According to r2SCAN+rVV10, Sn₂NiSrSi (space group I4mm, #107) has a mean atomic volume of 21.6 Å^3/atom.